Computed values

[B3LYP-D4/C-PCM with no outer waters] [MoO(OH)₂(H₂O)₃]+ (solvent: water), distorted Oh, 2S+1 = 2: maximum harmonic frequency ω_max = 3818 1/cm
[transition-state theory on CCSD(T)//PBE0-D3(BJ)] gas-phase reaction TiH(OMe)3 → Ti(OMe)2 + MeOH (remark: not checked against measurements; the saddle lies below the separated products; the products need a change of spin): lg(k∞/s⁻¹) at T = 200 °C = -12.4, lg(k∞/s⁻¹) at T = 300 °C = -7.1, lg(k∞/s⁻¹) at T = 400 °C = -3.9
[PBEsol (partly with r2SCAN force constants) + T-matrix and Boltzmann transport] C (space group Fd-3m, No. 227), interstitial Li atom (Liᵢ), BTE-RTA, T = 300 K, q = +1, n_def = 1e20 cm⁻³, carrier-phonon scattering not included (remark: the same calculation in r2SCAN missed its lab check on dopants that give free carriers; from a small supercell, whose images affect the defect strongly): phonon frequency at 50% thermal conductivity accumulation = 9.1 THz, phonon mean free path at 50% cumulative thermal conductivity = 870 nm
[HSE06 (relaxed in HSE06)] Cl on O's site in amorphous InGaZnO4, Fermi level at the conduction band minimum, against ½Cl2 and ½O2 (remark: a learned potential made the glass; not checked against measurements; some of its traps are shallow in r2SCAN, and may ionise in a larger cell): standard deviation of the formation energy over sites, charge state -1 = 0.64 eV